Simulation summary

When MnP-type nickel monosilicide (No. 62) (+2% uniaxial strain along [100]) is calculated with MS-PBEl, the DOS near E_F (about ±0.2 eV) is 0.235 states/eV per atom, the elastic strain energy is 2.234 meV/atom and the longitudinal stress in uniaxial tension (+) or compression (−) is 3.191 GPa.

When ScIr3Al2 (No. 123) is calculated with HISS, the DOS near E_F (about ±0.2 eV) is 0.141 states/eV per atom.